First-principles data

[transition-state theory on optB88-vdW//r²SCAN+rVV10] a-HfO₂ with an OH site density of 6.7 sites/nm², reaction O-H* + HfCl4 → O-HfCl3* + HCl at a full inhibitor layer of 3-hexyne (bound by hexyne + H* → C6H11*; 2.5 per nm²), less one molecule per cell,, supercell area 1.19 nm², p_gas = 10 Pa (remark: not checked against measurements; one patch of a glass that a learned potential made; with estimated vibrations): Arrhenius activation energy referenced to the adsorbed state at 250 °C = 0.35 eV, decadic logarithm of the rate coefficient in s⁻¹ for reaction out of the adsorbed state at 250 °C = 9.7, log k_b (base 10, backward reaction, s⁻¹) at 250 °C = 7.3, E_a for desorption of the gaseous product (Arrhenius, 250 °C) = 0.50 eV, log10 of the desorption rate constant of the gaseous product in s⁻¹ at 250 °C = 9.5, log10 of the reactive sticking probability at 250 °C = 0.0
[optB88-vdW//rev-vdW-DF2] SiH3Br adsorbed on Si-terminated ZrSi2(021) (axes c < a < b) (remark: the same calculation in rev-vdW-DF2 missed its lab check on binding energies): harmonic ΔG_ads at 200 °C, 10 Pa = 0.65 eV, harmonic ΔG_ads at 300 °C, 10 Pa = 0.88 eV, harmonic ΔG_ads at 400 °C, 10 Pa = 1.12 eV